Calculated properties

| Crystal | Space group | Theory | Remark | Mixing energy relative to Fe4Pt5Ni7 and Mn4Pt5Ni7 in the Cmm2 structure [meV/atom] |
|---|---|---|---|---|
| Mn2Fe2Pt5Ni7 | P2, monoclinic | PBE | doubtful: it includes the strain energy of another functional's geometry | -5.341 |